Computed values

orthorhombic Sr₂Ag₅Zn₅ (Pmmm), substitutional Ba on the Sr site (next to 10 Ag and 8 Zn), 1 in 4 / N12 / density of states within about 0.4 eV of the Fermi level: 0.442 states/eV per atom
orthorhombic Hf₃GaC (Cmcm) / DFT (LDA) / density of states within about 0.4 eV of the Fermi level: 0.588 states/eV per atom
tetragonal MgAuCu₂ (I4/mmm), substitutional Pd on the Au site, 11.1% Pd / hybrid DFT (HSE06) / density of states within about 0.4 eV of the Fermi level: 0.238 states/eV per atom
monoclinic Ag₁₀FeCu₅ (Cm), close pair / DFT (PBEsol) / density of states within about 0.4 eV of the Fermi level: 0.371 states/eV per atom / spin polarisation near the Fermi level: -22.31 % / net spin moment of the cell: 5.232 μB / largest spin moment on one atom: 2.626 μB
tetragonal LaYAgZn (P4mm), neutral missing Y atom, 32-atom cell / SOGGA / density of states within about 0.4 eV of the Fermi level: 0.923 states/eV per atom
Rh4CuZnGa2 (P4/mmm), Pb substituting for Ga (site 2 of 2), 1 in 8 / vdW-DF2 / density of states within about 0.4 eV of the Fermi level: 0.577 states/eV per atom
tetragonal Pd₁₂Ag₃Cu (P4/mmm), neutral missing Ag atom (site 2 of 2), 32-atom cell / r2SCAN+D3(BJ)-ATM / density of states within about 0.4 eV of the Fermi level: 0.928 states/eV per atom
tetragonal Ca₂MnPd₉ (P4/mmm), neutral Pd antisite on the Ca site, 24-atom cell / DFT (PBEsol) / density of states within about 0.4 eV of the Fermi level: 0.935 states/eV per atom / spin polarisation near the Fermi level: 1.04 % / net spin moment of the cell: 9.549 μB / largest spin moment on one atom: 3.978 μB
orthorhombic Sc₅As₂Se₂ (Cmce) / r2SCAN+SOC / density of states within about 0.4 eV of the Fermi level: 0.753 states/eV per atom
tetragonal CaAg₂GeSi (I4mm), neutral Si antisite on the Ge site, 25-atom cell / DFT (PBEsol) / density of states within about 0.4 eV of the Fermi level: 0.309 states/eV per atom
TaNbC (P3m1), neutral C vacancy, 27-atom cell / optPBE-vdW / density of states within about 0.4 eV of the Fermi level: 0.497 states/eV per atom
trigonal Hf₂Ta₃VC₆ (P3m1) / HISS / density of states within about 0.4 eV of the Fermi level: 0.221 states/eV per atom
PtSe (Fm-3m) / DFT (r2SCAN) / density of states within about 0.4 eV of the Fermi level: 0.481 states/eV per atom / shear modulus (Hill average): 38.89 GPa / Young's modulus (Hill average): 107.1 GPa / elastic constant C11: 287.1 GPa / elastic constant C12: 74.51 GPa / elastic constant C44: 16.72 GPa
YMn2PN (Cmcm), Lu substituting for Y, 1 in 6 / DFT (r2SCAN) (remark: doubtful: it relaxed to a cell whose proportions differ from the given one's by over 8%) / density of states within about 0.4 eV of the Fermi level: 0.446 states/eV per atom / spin polarisation near the Fermi level: 9.76 % / net spin moment of the cell: 30.81 μB / largest spin moment on one atom: 2.440 μB
tetragonal Cr₄Al₃ (I4/mmm), substitutional Ga on the Al site (next to 8 Al and 6 Cr), 1 in 15 / DFT (PBEsol) / density of states within about 0.4 eV of the Fermi level: 0.579 states/eV per atom / spin polarisation near the Fermi level: -0.59 % / net spin moment of the cell: 3.845 μB / largest spin moment on one atom: 0.796 μB
monoclinic HfVS₂Se₂ (Cm), neutral missing S atom (next to 2 Hf and 1 V), 36-atom cell / rVV10 / density of states within about 0.4 eV of the Fermi level: 0.457 states/eV per atom / spin polarisation near the Fermi level: 79.76 % / net spin moment of the cell: 8 μB / largest spin moment on one atom: 1.463 μB
monoclinic ZrTiAu₆ (C2/m), neutral missing Au atom (next to 8 Au, 3 Ti and 1 Zr), 32-atom cell / hybrid DFT (HSE06) / density of states within about 0.4 eV of the Fermi level: 0.492 states/eV per atom
tetragonal MgLa₂N₂ (I4/mmm) / DFT (r2SCAN) / density of states within about 0.4 eV of the Fermi level: 0.339 states/eV per atom
tetragonal LaRh₂PtB (P4/mmm), neutral missing Pt atom, 30-atom cell / DFT (PBEsol) / density of states within about 0.4 eV of the Fermi level: 0.236 states/eV per atom
orthorhombic YRh₂Ga₂ (Cmme) / MS0 / density of states within about 0.4 eV of the Fermi level: 0.471 states/eV per atom
Fe2Al3Si (Fd-3m) / HSEsol / density of states within about 0.4 eV of the Fermi level: 0.304 states/eV per atom
cubic NiCuAl₂ (Fm3̄m) / SG4 / density of states within about 0.4 eV of the Fermi level: 0.231 states/eV per atom
Mn10Ge3Si3 (P-62m) / DFT (r2SCAN) / density of states within about 0.4 eV of the Fermi level: 0.418 states/eV per atom / spin polarisation near the Fermi level: -22.75 % / largest spin moment on one atom: 3.435 μB
Hf3Rh2NiGa3 (P31m), neutral Ga-on-Hf antisite, 27-atom cell / hybrid DFT (HSE06) / density of states within about 0.4 eV of the Fermi level: 0.379 states/eV per atom
monoclinic Pt₄Mg₅Ga (C2/m) / r2SCAN+SOC / density of states within about 0.4 eV of the Fermi level: 0.396 states/eV per atom
tetragonal Ti₂Sn (I4/mmm), neutral O in an interstitial position, 27-atom cell / DFT (r2SCAN) / density of states within about 0.4 eV of the Fermi level: 0.838 states/eV per atom
trigonal TaNbN (P3̄m1), neutral H in an interstitial position, 24-atom cell / r2SCAN+D3(BJ) / density of states within about 0.4 eV of the Fermi level: 0.415 states/eV per atom
orthorhombic Ba₂La₂Co₄O₁₁ (Pmmm), neutral missing Ba atom, 38-atom cell / hybrid DFT (HSE06) / density of states within about 0.4 eV of the Fermi level: 0.080 states/eV per atom / spin polarisation near the Fermi level: 90.58 % / net spin moment of the cell: 18 μB / largest spin moment on one atom: 2.522 μB
orthorhombic Sr₄Mg₃ (Cmmm), substitutional Cd on the Mg site, 1 in 12 / DFT (r2SCAN) / density of states within about 0.4 eV of the Fermi level: 1.018 states/eV per atom
tetragonal Ag₅Cu₄ (I4/mmm), substitutional Ni on the Cu site (8-fold site), 12.5% Ni / mBEEF / density of states within about 0.4 eV of the Fermi level: 0.324 states/eV per atom
A15 Ta₃Sn, substitutional Co on the Sn site, 6.25% Co / DFT (PBEsol) / density of states within about 0.4 eV of the Fermi level: 0.979 states/eV per atom
Co2Ga2Ge (P-3m1) / hybrid DFT (HSE06) / density of states within about 0.4 eV of the Fermi level: 0.448 states/eV per atom